Calculated properties

At the DD-PBE0 level, a substitutional nitrogen impurity (N_O) in amorphous InGaZnO4 (at an O site originally bonded to Ga at 1.92 Å, Zn at 2.00 Å, Ga at 2.11 Å, In at 2.25 Å) (remark: a learned potential made the glass; not checked against measurements, and a related check on crystals missed; one site in one model) shows a reaction energy of filling the O vacancy (negative if favourable) (from ½N2, charge 0 when empty and -1 when filled, Fermi level at the conduction band minimum) of -0.93 eV and a reaction energy of filling the O vacancy (negative if favourable) (from ½N2, charge +2 when empty and -1 when filled, Fermi level at the conduction band minimum) of -1.35 eV.